| Formula | System | Functional | Remark | Result |
|---|---|---|---|---|
| formation of RuH3(SiH3)(PF3)3 from RuH2(PF3)3 and SiH4 by gas-phase oxidative addition | - | r²SCAN-D4//ωB97X-D3(BJ) | the same calculation in ωB97M-V missed its lab check on transition metals' reaction enthalpies; an atom bridges the metal and another atom in the product; the path may end in a higher isomer of the product | reaction enthalpy at 298 K -112.9 kJ/mol |
| the gas-phase protolysis SnH3(CH3) + H2 → SnH4 + CH4 | - | PW6B95-D3(BJ)//ωB97X-D3(BJ) | - | reaction enthalpy at 298 K -37.1 kJ/mol |
| reaction of TiH3Cl with H2 to form TiH4 and HCl in the gas phase | - | PBE0-D3(BJ)//ωB97X-D3(BJ) | the same calculation in ωB97M-V missed its lab check on transition metals' reaction enthalpies | reaction enthalpy at 298 K 202.9 kJ/mol |
| gas-phase OA reaction Ir(hfac)(CO)2 + HCl ⟶ IrH(hfac)Cl(CO)2 | hfac: hexafluoroacetylacetonate | ωB97M-V//ωB97X-D3(BJ) | this method missed its lab check on transition metals' reaction enthalpies | reaction enthalpy at 298 K -45.7 kJ/mol; Gibbs energy of reaction at 100 °C and 1 bar 7.8 kJ/mol; Gibbs energy of reaction at 200 °C and 1 bar 22.5 kJ/mol; Gibbs energy of reaction at 300 °C and 1 bar 37.2 kJ/mol; Gibbs energy of reaction at 400 °C and 1 bar 51.8 kJ/mol |
| reaction of Sn(CH3)3(NH2) with NH3 to form Sn(CH3)2(NH2)2 and CH4 in the gas phase | - | CCSD(T)//ωB97X-D3(BJ) | - | reaction enthalpy at 298 K -25.0 kJ/mol |
| gas-phase ligand exchange SiH(N(CH3)2)3 + Zn(C2H5)2 → SiH(CH2CH3)(N(CH3)2)2 + Zn(N(CH3)2)(C2H5) | - | ωB97M-V//ωB97X-D3(BJ) | not checked against measurements | reaction enthalpy at 298 K 33.0 kJ/mol; Gibbs energy of reaction at 100 °C and 1 bar 25.6 kJ/mol; Gibbs energy of reaction at 200 °C and 1 bar 23.8 kJ/mol; Gibbs energy of reaction at 300 °C and 1 bar 22.2 kJ/mol; Gibbs energy of reaction at 400 °C and 1 bar 20.5 kJ/mol |
| the gas-phase oxidative addition Pt(CH3)2(cod) + PH3 → PtH(CH3)2(PH2)(cod) | cod: 1,5-cyclooctadiene | PW6B95-D3(BJ)//ωB97X-D3(BJ) | the same calculation in ωB97M-V missed its lab check on transition metals' reaction enthalpies; a species has a lower, rearranged form; the path may end in a higher isomer of the product | reaction enthalpy at 298 K 47.8 kJ/mol |
| gas-phase formation of Ta(CH3O)4(SiH3) and CH3OH from Ta(CH3O)5 and SiH4 by silylation | - | r²SCAN-D4//ωB97X-D3(BJ) | not checked against measurements | reaction enthalpy at 298 K 130.5 kJ/mol |
| the gas-phase ligand exchange TiHCpCl2 + SiH4 → TiH2CpCl + SiH3Cl | - | CCSD(T)//ωB97X-D3(BJ) | not checked against measurements | reaction enthalpy at 298 K 111.9 kJ/mol |
| gas-phase protolysis SiH3N(CH3)2 + (CH3)3CNH2 → SiH2(N(CH3)2)(NHC(CH3)3) + H2 | - | r²SCAN-D4//ωB97X-D3(BJ) | - | reaction enthalpy at 298 K -62.1 kJ/mol |
| the gas-phase abstraction RuCl2(CO)3 + SiCl3 → RuCl(CO)3 + SiCl4 | - | PW6B95-D3(BJ)//ωB97X-D3(BJ) | the same calculation in ωB97M-V missed its lab check on transition metals' reaction enthalpies | reaction enthalpy at 298 K -161.2 kJ/mol |
| the gas-phase protolysis Ga(C2H5)2(NH2) + NH3 → Ga(C2H5)(NH2)2 + C2H6 | - | ωB97M-V//ωB97X-D3(BJ) | - | reaction enthalpy at 298 K -54.8 kJ/mol; Gibbs energy of reaction at 100 °C and 1 bar -63.3 kJ/mol; Gibbs energy of reaction at 200 °C and 1 bar -66.0 kJ/mol; Gibbs energy of reaction at 300 °C and 1 bar -68.7 kJ/mol; Gibbs energy of reaction at 400 °C and 1 bar -71.5 kJ/mol |
| the gas-phase oxidative addition TaHCp2 + HF → TaH2Cp2F | - | r²SCAN-D4//ωB97X-D3(BJ) | the same calculation in ωB97M-V missed its lab check on transition metals' reaction enthalpies; strong spin-orbit coupling is left out | reaction enthalpy at 298 K -189.7 kJ/mol |
| formation of PtH(CH3)2I(CO) from Pt(CH3)2(CO) and HI by gas-phase oxidative addition | - | CCSD(T)//ωB97X-D3(BJ) | the same calculation in ωB97M-V missed its lab check on transition metals' reaction enthalpies; a species has a lower, rearranged form | reaction enthalpy at 298 K -89.0 kJ/mol |
| the gas-phase protolysis TiH2Cl2 + H2 → TiH3Cl + HCl | - | r²SCAN-D4//ωB97X-D3(BJ) | the same calculation in ωB97M-V missed its lab check on transition metals' reaction enthalpies | reaction enthalpy at 298 K 209.9 kJ/mol |
| the gas-phase protolysis Pt(CH3)(cod)I + HI → Pt(cod)I2 + CH4 | cod: 1,5-cyclooctadiene | ωB97M-V//ωB97X-D3(BJ) | this method missed its lab check on transition metals' reaction enthalpies | reaction enthalpy at 298 K -120.7 kJ/mol; Gibbs energy of reaction at 100 °C and 1 bar -114.1 kJ/mol; Gibbs energy of reaction at 200 °C and 1 bar -111.8 kJ/mol; Gibbs energy of reaction at 300 °C and 1 bar -109.2 kJ/mol; Gibbs energy of reaction at 400 °C and 1 bar -106.4 kJ/mol |
| the gas-phase protolysis ZrF4 + HN(CH3)2 → Zr(N(CH3)2)F3 + HF | - | PW6B95-D3(BJ)//ωB97X-D3(BJ) | the same calculation in ωB97M-V missed its lab check on transition metals' reaction enthalpies | reaction enthalpy at 298 K 98.2 kJ/mol |
| gas-phase ligand-exchange reaction MoH2Cl2 + BH3 → MoH3Cl + BH2Cl | - | CCSD(T)//ωB97X-D3(BJ) | not checked against measurements | reaction enthalpy at 298 K 58.0 kJ/mol |
| reaction of Ta(CH3O)Cl4 with CH3OH to form Ta(CH3O)2Cl3 and HCl in the gas phase | - | PW6B95-D3(BJ)//ωB97X-D3(BJ) | the same calculation in ωB97M-V missed its lab check on transition metals' reaction enthalpies | reaction enthalpy at 298 K -24.6 kJ/mol |
| gas-phase formation of Ti(SiHCl2)(CH3)Cl2 and HCl from Ti(CH3)Cl3 and SiH2Cl2 by silylation | - | PW6B95-D3(BJ)//ωB97X-D3(BJ) | not checked against measurements | reaction enthalpy at 298 K 176.7 kJ/mol |
| reaction of SiH3N(CH3)2 with (CH3)2NNH2 to form SiH3NHN(CH3)2 and HN(CH3)2 in the gas phase | - | PW6B95-D3(BJ)//ωB97X-D3(BJ) | - | reaction enthalpy at 298 K -1.4 kJ/mol |
| reaction of Nb(OH)2F3 with H2O to form Nb(OH)3F2 and HF in the gas phase | - | ωB97M-V//ωB97X-D3(BJ) | this method missed its lab check on transition metals' reaction enthalpies | reaction enthalpy at 298 K 36.2 kJ/mol; Gibbs energy of reaction at 100 °C and 1 bar 39.4 kJ/mol; Gibbs energy of reaction at 200 °C and 1 bar 40.3 kJ/mol; Gibbs energy of reaction at 300 °C and 1 bar 41.1 kJ/mol; Gibbs energy of reaction at 400 °C and 1 bar 41.9 kJ/mol |
| gas-phase protolysis Co(Me-amd)2 + HI → Co(Me-amd)I + HMe-amd | HMe-amd: N,N'-dimethylacetamidine, Me-amd: N,N'-dimethylacetamidinate | PBE0-D3(BJ)//ωB97X-D3(BJ) | the same calculation in ωB97M-V missed its lab check on transition metals' reaction enthalpies | reaction enthalpy at 298 K -58.3 kJ/mol |
| the gas-phase silylation GaF3 + SiHCl3 → Ga(SiCl3)F2 + HF | - | r²SCAN-D4//ωB97X-D3(BJ) | not checked against measurements | reaction enthalpy at 298 K 48.1 kJ/mol |
| gas-phase reaction MoOF4 + Si(OSiH3)3 → MoF4 + Si(O)(OSiH3)3 | second reactant: a molecular model of an E′ centre, which is a threefold Si with an unpaired electron; surface modeled: silica | PBE0-D3(BJ)//ωB97X-D3(BJ) | not checked against measurements; the pair has a much lower bound form, so the molecule may stay on the site instead | reaction enthalpy at 298 K 71.2 kJ/mol |
| gas-phase ligand-exchange reaction TiH2I2 + BH3 → TiH3I + BH2I | - | r²SCAN-D4//ωB97X-D3(BJ) | not checked against measurements | reaction enthalpy at 298 K 127.7 kJ/mol |
| the gas-phase protolysis MoCl3F2 + HF → MoCl2F3 + HCl | - | PBE0-D3(BJ)//ωB97X-D3(BJ) | the same calculation in ωB97M-V missed its lab check on transition metals' reaction enthalpies | reaction enthalpy at 298 K 2.2 kJ/mol |
| gas-phase protolysis Rh(hfac)(CO)2 + HN(CH3)2 → Rh(N(CH3)2)(CO)2 + Hhfac | Hhfac: hexafluoroacetylacetone (enol), hfac: hexafluoroacetylacetonate | ωB97M-V//ωB97X-D3(BJ) | this method missed its lab check on transition metals' reaction enthalpies | reaction enthalpy at 298 K 159.7 kJ/mol; Gibbs energy of reaction at 100 °C and 1 bar 148.3 kJ/mol; Gibbs energy of reaction at 200 °C and 1 bar 145.2 kJ/mol; Gibbs energy of reaction at 300 °C and 1 bar 142.0 kJ/mol; Gibbs energy of reaction at 400 °C and 1 bar 138.9 kJ/mol |
| the gas-phase protolysis Ru(CH2CHCH2)2(cod) + HCl → Ru(CH2CHCH2)(cod)Cl + CH3CHCH2 | cod: 1,5-cyclooctadiene | PW6B95-D3(BJ)//ωB97X-D3(BJ) | the same calculation in ωB97M-V missed its lab check on transition metals' reaction enthalpies | reaction enthalpy at 298 K -15.8 kJ/mol |